Computed values

ZnTe (P6_422, no. 181)
functional: AM05
theoretical energy gap: 0.44 eV
experiment: ZnTe (cubic, F-43m): band gap = 2.26 eV (300 K)